PBEsol (partly with r2SCAN force constants) + T-matrix and Boltzmann transport run on wurtzite gallium mononitride, tungsten replacing gallium (WGa), charge +1, 2 unpaired electrons, no free-carrier scattering, averaged over directions (remark: the same calculation in r2SCAN missed its lab check on dopants that give free carriers; the defect's scattering is probably a little low; leaves out scattering by the defect's spin or reorientation; from a small supercell, whose images affect the defect strongly) finished: defect density required to reduce the lattice thermal conductivity by 10% at 300 K = 2.9e+18 cm^-3, defect density required to reduce the lattice thermal conductivity by 50% at 300 K = 5.4e+19 cm^-3
r2SCAN + T-matrix and Boltzmann transport run on IGZO (ZnInGaO4) (R3m), lead replacing indium (PbIn), ordered model, charge +1, no free-carrier scattering, averaged over directions (remark: this method missed its lab check on dopants that give free carriers; the defect's scattering is probably a little low; the real, disordered material conducts heat much less well) finished: defect density required to reduce the lattice thermal conductivity by 10% at 300 K = 7.8e+19 cm^-3
PBEsol (partly with r2SCAN force constants) + T-matrix and Boltzmann transport run on zincblende zinc telluride, germanium replacing zinc (GeZn), neutral (remark: the same calculation in r2SCAN missed its lab check; from a small supercell, whose images affect the defect strongly) finished: defect density required to reduce the lattice thermal conductivity by 10% at 300 K = 4.8e+17 cm^-3, defect density required to reduce the lattice thermal conductivity by 50% at 300 K = 2e+19 cm^-3
HSE06 (partly with r2SCAN force constants) + T-matrix and Boltzmann transport run on 2H-aluminium nitride, titanium replacing aluminum (TiAl), charge -1, 2 unpaired electrons, no free-carrier scattering, averaged over directions (remark: the same calculation in r2SCAN missed its lab check on dopants that give free carriers; the defect's scattering is probably a little low; leaves out scattering by the defect's spin or reorientation) finished: defect density required to reduce the lattice thermal conductivity by 10% at 300 K = 4.3e+18 cm^-3, defect density required to reduce the lattice thermal conductivity by 50% at 300 K = 7.4e+19 cm^-3
r2SCAN + T-matrix and Boltzmann transport run on aluminium antimonide (AlSb) (F-43m), lanthanum replacing aluminum (LaAl), neutral, La relaxed off the site, like an interstitial beside a vacancy (remark: this method missed its lab check; rough, as an atom is too loosely held to be harmonic) finished: defect density required to reduce the lattice thermal conductivity by 10% at 300 K = 1.2e+18 cm^-3, defect density required to reduce the lattice thermal conductivity by 50% at 300 K = 1.7e+19 cm^-3
HSE06 (partly with r2SCAN force constants) + T-matrix and Boltzmann transport run on monoclinic zirconium(IV) oxide (P21/c), vacant O lattice site, threefold O site, charge +2, no free-carrier scattering, averaged over directions (remark: the same calculation in r2SCAN missed its lab check on dopants that give free carriers; the defect's scattering is probably a little low; the host's anharmonic force constants fit less well than usual; a lower structure may have been missed; this charge state may not be the stable one) finished: defect density required to reduce the lattice thermal conductivity by 10% at 300 K = 5.2e+19 cm^-3, defect density required to reduce the lattice thermal conductivity by 50% at 300 K = 8.6e+20 cm^-3
r2SCAN + T-matrix and Boltzmann transport run on zincblende boron nitride, titanium in an interstitial position (Ti(i)), neutral (remark: this method missed its lab check) finished: defect density required to reduce the lattice thermal conductivity by 10% at 300 K = 2.6e+18 cm^-3, defect density required to reduce the lattice thermal conductivity by 50% at 300 K = 3.7e+19 cm^-3
r2SCAN + T-matrix and Boltzmann transport run on rutile tin(IV) oxide, arsenic replacing oxygen (AsO), charge +3, As relaxed off the site, like an interstitial beside a vacancy, no free-carrier scattering, averaged over directions (remark: this method missed its lab check on dopants that give free carriers; the defect's scattering is probably a little low) finished: defect density required to reduce the lattice thermal conductivity by 10% at 300 K = 5.7e+18 cm^-3, defect density required to reduce the lattice thermal conductivity by 50% at 300 K = 7.7e+19 cm^-3